r2SCAN+rVV10 predicts that InSn2Sb in I-42d has a crystal density of 5.59 g/cm³, a ΔE vs. competing phases of 114 meV per atom, a cohesive energy of 3.08 eV per atom and a DOS at E_F of 0.01 per eV per atom. r2SCAN+rVV10 predicts that SiSe in Cmc21 has a crystal density of 3.64 g/cm³, a ΔE vs. competing phases of 47 meV per atom and a cohesive energy of 4.09 eV per atom. As measured, V2CP (P63/mmc) has a density of 5.38 g/cm³ (theoretical density from lattice parameters). r2SCAN predicts that V₂CP MAX phase has a crystal density of 5.46 g/cm³, a ΔE vs. competing phases of -21 meV per atom, a cohesive energy of 5.87 eV per atom and a DOS at E_F of 0.41 per eV per atom. r2SCAN+rVV10 gives TlScSe₂ in R3̄m, no. 166 a crystal density of 6.59 g/cm³, a ΔE vs. competing phases of -45 meV per atom and a cohesive energy of 4.45 eV per atom. r2SCAN gives Y₃Co in Pnma, no. 62 (spin-paired calculation) a crystal density of 5.20 g/cm³, a cohesive energy of 4.30 eV per atom and a DOS at E_F of 1.067 per eV per atom. r2SCAN gives Y₃GaS₆ in Cmc2₁, no. 36 a crystal density of 3.83 g/cm³, a ΔE vs. competing phases of -8 meV per atom and a cohesive energy of 5.31 eV per atom. r2SCAN gives ZrFeAl in Amm2, no. 38 a crystal density of 5.96 g/cm³, a ΔE vs. competing phases of 9 meV per atom, a cohesive energy of 5.05 eV per atom and a DOS at E_F of 0.64 per eV per atom. r2SCAN predicts that Pd₂HfIn in Fm3̄m, no. 225 has a crystal density of 12.02 g/cm³, a ΔE vs. competing phases of -25 meV per atom, a cohesive energy of 4.99 eV per atom and a DOS at E_F of 0.55 per eV per atom. r2SCAN predicts that CrTi₂O₅ in C2/c, no. 15 has a crystal density of 4.56 g/cm³, a ΔE vs. competing phases of 9 meV per atom and a cohesive energy of 6.37 eV per atom. As measured, SrSnO3 (perovskite, Pnma) has a density of 6.434 g/cm³ (from unit-cell volume). r2SCAN gives cubic perovskite SrSnO₃ a crystal density of 6.31 g/cm³, a ΔE vs. competing phases of 35 meV per atom and a cohesive energy of 5.16 eV per atom. r2SCAN+rVV10 gives BeCdGe₂As₄ in I4̄, no. 82 a crystal density of 5.30 g/cm³, a ΔE vs. competing phases of 38 meV per atom and a cohesive energy of 3.35 eV per atom. As measured, Fe2TiO5 (C2/c) has a density of 4.81 g/cm³ (monoclinic, V3O5 type, single crystal, directly measured density, not X-ray). r2SCAN+U gives Fe₂TiO₅ in C2/c, no. 15 a crystal density of 4.74 g/cm³ and a ΔE vs. competing phases of 32 meV per atom. r2SCAN predicts that Cr₄Al in R3̄m, no. 166 has a crystal density of 5.91 g/cm³, a ΔE vs. competing phases of -21 meV per atom and a cohesive energy of 3.62 eV per atom. Experiment gives NH4Fe3(SO4)2(OH)6 (ammoniojarosite, R-3m) a density of 2.94 g/cm³. r2SCAN+U+rVV10 predicts that NH₄Fe₃(SO₄)₂(OH)₆ in C2, no. 5 has a crystal density of 2.99 g/cm³ and a ΔE vs. competing phases of 2 meV per atom. r2SCAN predicts that GaHf₃N₂ in R3m, no. 160 has a crystal density of 12.31 g/cm³, a ΔE vs. competing phases of 168 meV per atom, a cohesive energy of 6.56 eV per atom and a DOS at E_F of 0.38 per eV per atom. r2SCAN+rVV10 gives Cu₄Te₃S in Pmn2₁, no. 31 a crystal density of 6.23 g/cm³, a ΔE vs. competing phases of 42 meV per atom, a cohesive energy of 3.47 eV per atom and a DOS at E_F of 0.69 per eV per atom. r2SCAN+rVV10 gives AgFe₂GaTe₄ in I4̄2m, no. 121 a crystal density of 5.77 g/cm³, a ΔE vs. competing phases of 83 meV per atom and a cohesive energy of 3.38 eV per atom. r2SCAN+rVV10 gives Ho4InSe2 in Cmcm a crystal density of 8.48 g/cm³, a ΔE vs. competing phases of 17 meV per atom and a DOS at E_F of 0.61 per eV per atom. r2SCAN predicts that PrNi in Cmcm, no. 63 has a crystal density of 7.48 g/cm³, a ΔE vs. competing phases of -13 meV per atom and a DOS at E_F of 0.77 per eV per atom. As measured, CaCl2 (Pnnm) has a density of 2.2 g/cm³ (given as relative density) and a cohesive energy of 4.23 eV per atom. r2SCAN predicts that alpha-PbO2-type CaCl₂ has a crystal density of 2.21 g/cm³, a ΔE vs. competing phases of -253 meV per atom and a cohesive energy of 4.30 eV per atom. r2SCAN gives Ta2ReOs in Fm-3m a crystal density of 19.12 g/cm³, a ΔE vs. competing phases of 28 meV per atom, a cohesive energy of 8.32 eV per atom and a DOS at E_F of 0.61 per eV per atom. r2SCAN gives Fe₇Ni₅ in P4/mmm, no. 123 a crystal density of 8.38 g/cm³, a ΔE vs. competing phases of 14 meV per atom, a cohesive energy of 4.74 eV per atom and a DOS at E_F of 0.64 per eV per atom. When Mg3BN3 (P63/mmc) is measured, the density is 2.39 g/cm³ (hexagonal, Mg3BN3(I), low-pressure phase). PBEsol gives Mg3BN3 in P63/mmc a crystal density of 2.40 g/cm³ and a ΔE vs. competing phases of 59 meV per atom. r2SCAN predicts that Na₂Zn₂Si₂O₇ in Ama2, no. 40 has a crystal density of 3.59 g/cm³, a ΔE vs. competing phases of -5 meV per atom and a cohesive energy of 5.05 eV per atom. r2SCAN gives VW₃ in Fm3̄m, no. 225 a crystal density of 16.44 g/cm³, a ΔE vs. competing phases of -2 meV per atom, a cohesive energy of 7.24 eV per atom and a DOS at E_F of 0.39 per eV per atom. r2SCAN+rVV10 predicts that VTeS in C2/m (no spin) has a crystal density of 5.70 g/cm³, a cohesive energy of 4.28 eV per atom and a DOS at E_F of 0.646 per eV per atom. r2SCAN+U+rVV10 predicts that WO(PO₄) in P2₁, no. 4 has a crystal density of 5.17 g/cm³ and a ΔE vs. competing phases of -12 meV per atom. r2SCAN gives La3Re2O10 in C2/m a crystal density of 7.88 g/cm³, a ΔE vs. competing phases of -28 meV per atom and a cohesive energy of 6.51 eV per atom. r2SCAN predicts that RuNbO₄ in I4₁md, no. 109 has a crystal density of 6.39 g/cm³, a ΔE vs. competing phases of 18 meV per atom, a cohesive energy of 6.13 eV per atom and a DOS at E_F of 0.11 per eV per atom. r2SCAN predicts that Sc6Co2Ge in P-62m has a crystal density of 4.30 g/cm³, a ΔE vs. competing phases of 172 meV per atom, a cohesive energy of 4.40 eV per atom and a DOS at E_F of 0.79 per eV per atom. r2SCAN+rVV10 gives AgCdAlTe₃ in Cc, no. 9 a crystal density of 5.51 g/cm³, a ΔE vs. competing phases of 13 meV per atom and a cohesive energy of 3.05 eV per atom. r2SCAN gives CaGe₃ in I4/mmm, no. 139 a crystal density of 5.15 g/cm³, a ΔE vs. competing phases of 164 meV per atom, a cohesive energy of 3.69 eV per atom and a DOS at E_F of 0.37 per eV per atom.